Computed values

| compound | system | theory | remark | result |
|---|---|---|---|---|
| amorphous HfO2 with 6.7 OH per 100 Å² of surface | dimethylbis(methylcyclopentadienyl)hafnium adsorbed on a full inhibitor layer of acetylacetone (enol) (bound by Hacac + OH* → C5H7O2* + H2O; 3.3 per nm²), less one molecule per cell,, 1.19 nm² cell | ωB97M-V//r2SCAN+rVV10 | not checked against measurements; one patch of a glass that a learned potential made | energy change on adsorption of the intact molecule (negative if bound) -0.82 eV |
| TiN(100) (clean surface) | (1,3-cyclohexadiene)(p-cymene)ruthenium adsorbed on a full inhibitor layer of acetylacetone (enol) (bound by Hacac → C5H7O2* + ½ H2; 3.4 per nm²), 1.78 nm² cell, gas at 10 Pa | transition-state theory on rev-vdW-DF2//r2SCAN+rVV10 | not checked against measurements; its electronic state is in doubt; with estimated vibrations | log10(θ) at adsorption-desorption equilibrium for the intact molecule, 250 °C, reactions ignored -9.7 |
| clean copper (110) surface | reaction C5H14NSi* → CH2* + C4H12NSi* at a full inhibitor layer of (dimethylamino)trimethylsilane (bound by SiMe3(NMe2) → SiC5H14N* + ½ H2; 1.9 per nm²), 1.08 nm² cell | rev-vdW-DF2//r2SCAN+rVV10 | r2SCAN+rVV10 missed its lab check on layers' densities and losses; the products may lie far above their lowest places | energy of reaction to the adsorbed products 1.17 eV |
| (101) surface of α-cristobalite SiO2 with 4.9 single Si-OH groups per nm² | tetrakis(ethylmethylamido)hafnium adsorbed, 1.63 nm² cell | ωB97M-V//r2SCAN+rVV10 | not checked against measurements | energy change on adsorption of the intact molecule (negative if bound) -1.12 eV |
| bare W(110) | reaction [C4H9S]* + ZrCl4 → Cl* + [C4H9S]ZrCl3 at a full inhibitor layer of butanethiol (bound by BuSH → C4H9S* + ½ H2; 6.1 per nm²), 1.48 nm² cell | rev-vdW-DF2//r2SCAN+rVV10 | not checked against measurements; the top may be a constrained point on the way into the layer | transition-state energy referenced to the reactants at infinite separation 3.73 eV |
| bare Ru(0001) | tricarbonyl(trimethylenemethane)ruthenium adsorbed on a full inhibitor layer of acetone (bound by acetone → C3H5O* + ½ H2; 4.4 per nm²), 1.57 nm² cell | transition-state theory on optB88-vdW//r2SCAN+rVV10 | not checked against measurements; it binds more strongly between the inhibitors; rates may be too high at low temperature; with estimated vibrations | Arrhenius activation energy for molecular desorption (250 °C) 0.73 eV; lg(k_des/s⁻¹), molecular desorption, T = 150 °C 8.8; lg(k_des/s⁻¹), molecular desorption, T = 250 °C 10.5; lg(k_des/s⁻¹), molecular desorption, T = 350 °C 11.6 |